Computed values

With r2SCAN, we obtain for CuAu4Ge in C2/m, #12 a real part of the dielectric function at 633 nm of -12 and an ε″(633 nm) of 20. Calculations on Fr2P2S6 in Immm with r²SCAN+rVV10 yield an average atomic basin volume of francium from Bader analysis of 40.6 Å^3, an average atomic basin volume of phosphorus from Bader analysis of 10.3 Å^3 and an average atomic basin volume of sulfur from Bader analysis of 34.0 Å^3. With r²SCAN+rVV10, we obtain for RbCeMnTe3 in Cmcm, #63 a magnitude of ms(Ce) with SOC of 1.03 μ_B and a magnitude of ms(Mn) with SOC of 4.29 μ_B. With r²SCAN+rVV10, we obtain for AuAlTe2 in P-1, #2 a formation energy from the elements of -0.28 eV/atom. Calculations on SrCaMg2F8 in I-4, #82 with r2SCAN yield an average atomic basin volume of strontium from Bader analysis of 15.5 Å^3, an average atomic basin volume of calcium from Bader analysis of 11.4 Å^3, an average atomic basin volume of magnesium from Bader analysis of 5.0 Å^3 and an average atomic basin volume of fluorine from Bader analysis of 15.3 Å^3. Calculations on TlCdHfF7 in Cmcm with r2SCAN yield a formation energy from the elements of -3.21 eV/atom. Calculations on RhZnAl2 in I-4m2, #119 with r2SCAN yield a mean imaginary dielectric constant ε₂ due to interband transitions at wavelengths of 800 to 2500 nm of 15. With r²SCAN+rVV10, we obtain for C6H12Li2O12S2 in P-1, #2 a C11 of 44.9 GPa, a C12 of 25.2 GPa, a C13 of 27.4 GPa, a C22 of 46.8 GPa, a C23 of 15.6 GPa and a C33 of 70.0 GPa. Calculations on FeNi in Pmmn with r2SCAN yield a zz component of the Fe electric-field-gradient tensor in its principal axis system of 0.52 ×10²¹ V/m², an electric field gradient asymmetry η at the iron nucleus of 0.90, a zz component of the Ni electric-field-gradient tensor in its principal axis system of 2.70 ×10²¹ V/m², an electric field gradient asymmetry η at the nickel nucleus of 0.97, a magnitude of the Ni quadrupole coupling constant of 10.6 MHz and a highest-frequency Ni NQR line of 6.05 MHz. With r²SCAN+rVV10, we obtain for K2SrThTe4 in P2/m, #10 a distance to the convex hull of 9 meV atom⁻¹, a cohesive energy per atom of 4.12 eV/atom, a calculated density of 4.93 g/cc and an energy of formation including the spin-orbit interaction of -1.600 eV/atom. With r²SCAN+rVV10, we obtain for SrAgScTe3 in Cmcm, #63 an electron effective mass along [100] of 0.36 m0, a me* along b of 1.5 m0 and a me*[001] of 1.9 m0. With r2SCAN, we obtain for Ni4PdPt in F-43m a magnetic polarization J of 0.53 T and a degree of spin polarisation at the Fermi energy of -83 %.